Simulation summary

With r2SCAN, we obtain for BiGaO₃ (P4mm) (remark: has imaginary modes) a high-frequency relative permittivity of 5.33, an index of refraction of 2.31, a birefringence δ of 0.260, a normal-incidence reflectivity from ε∞ of 0.157, an electronic contribution to the polarizability of 9.04 Å³ per formula unit and a max. polar LO freq. of 704 cm-1.
Calculations on LaAuZnP₂ (P3m1) with HSE06 yield a high-frequency relative permittivity of 17.0, an index of refraction of 4.13, a birefringence δ of 0.230, a normal-incidence reflectivity from ε∞ of 0.372 and an electronic contribution to the polarizability of 21.0 Å³ per formula unit.
Calculations on CsBr3 (Pnma) with HSE06 yield a high-frequency relative permittivity of 3.42, an index of refraction of 1.85, a birefringence δ of 0.398, a normal-incidence reflectivity from ε∞ of 0.089 and an electronic contribution to the polarizability of 16.2 Å³ per formula unit.
With r2SCAN and HSE06, we obtain for CaCu2F6 (C2/m) a high-frequency relative permittivity of 2.21, a lattice contribution to the permittivity ε_latt of 5.30, an index of refraction of 1.49, a birefringence δ of 0.097, a normal-incidence reflectivity from ε∞ of 0.038 and an electronic contribution to the polarizability of 8.31 Å³ per formula unit.
With HSE06, we obtain for BaLaAuTe2S (Cmcm) a high-frequency relative permittivity of 7.75, an index of refraction of 2.78, a birefringence δ of 0.052, a normal-incidence reflectivity from ε∞ of 0.222 and an electronic contribution to the polarizability of 30.1 Å³ per formula unit.
With HSE06, we obtain for CaY₂O₄ (Cmcm) a high-frequency relative permittivity of 3.65, an index of refraction of 1.91, a birefringence δ of 0.076, a normal-incidence reflectivity from ε∞ of 0.098 and an electronic contribution to the polarizability of 11.0 Å³ per formula unit.
With HSE06, we obtain for Cs₂ZrSe₃ (Cmcm) a high-frequency relative permittivity of 4.45, an index of refraction of 2.11, a birefringence δ of 0.374, a normal-incidence reflectivity from ε∞ of 0.127 and an electronic contribution to the polarizability of 28.2 Å³ per formula unit.
In experiments on SrTiO3 (Pm-3m), the refractive index is 2.3853 (at 640 nm). In experiments on SrTiO3 (perovskite, Pm-3m), the electronic permittivity is 5.2. In experiments on SrTiO3 (phase not stated), the size of the birefringence is 0.001 (single crystal, 99% 18O-substituted, ferroelectric, approximate low-temperature maximum, zero field, rotating analyzer). Calculations on strontium titanium oxide (SrTiO₃) (P6₃/mmc) with r2SCAN (remark: has imaginary modes) yield a high-frequency relative permittivity of 5.20, an index of refraction of 2.28, a birefringence δ of 0.058, a normal-incidence reflectivity from ε∞ of 0.152, an electronic contribution to the polarizability of 8.59 Å³ per formula unit and a max. polar LO freq. of 828 cm-1.